With DFT-r2SCAN, we obtain for orthorhombic Ca₃Mg₅ (Cmmm) a lightness in the CIE L*a*b* color space of 87, a redness (a*) of -1, a yellowness (b*) of 3 and a colour coordinate C* (CIELAB) of 3. Calculations on tetragonal Sc₉MgZr₂ (P4/mmm) with DFT-r2SCAN yield a plasma frequency of 1.95 eV, a root mean square (RMS) electron velocity on the Fermi surface of 1.79 ×10⁵ m/s, a ρλ of 25.5 ×10⁻¹⁶ Ω m², a minimum plasma frequency of 1.62 eV, a maximum plasma frequency of 2.10 eV and a product of resistivity and electron mean free path along the most favourable axis of 22.9 ×10⁻¹⁶ Ω m². Calculations on tetragonal NaCr₂CmO₈ (I4̄m2) with DFT-r2SCAN yield a net magnetisation of 0.00 μB per formula unit. Calculations on tetragonal VCo₂Ir (P4/mmm) with DFT-r2SCAN yield a ratio of absorption cross-section to particle volume for a small sphere suspended in water at wavelengths of 400 to 700 nm of 7.1 μm²/μm³ and a ratio of absorption cross-section to particle volume for a small sphere suspended in water at wavelengths of 700 to 1350 nm of 2.5 μm²/μm³. With DFT-r2SCAN, we obtain for NaPbInF6 (P42nm) a VB1–VB2 splitting of 0.00 eV. With r2SCAN+rVV10, we obtain for orthorhombic NiTiTe₂ (Cmce) an ε2^inter(0.5 eV) of 19, an ε2^inter(0.75 eV) of 21, an ε2^inter(1 eV) of 12, an ε2^inter(1.25 eV) of 13, an ε2^inter(1.5 eV) of 16 and an ε2^inter(2 eV) of 14. Calculations on monoclinic Lu₃PO₃ (C2/m) with DFT-r2SCAN yield a VB1–VB2 splitting of 0.05 eV. With DFT-r2SCAN, we obtain for LaCo4Al (Cmmm) a maximum integrated spin magnetization within an atomic sphere of 1.84 μ_B and an energy of the lowest competing magnetic order relative to the lowest altermagnetic order of -209 meV per magnetic atom.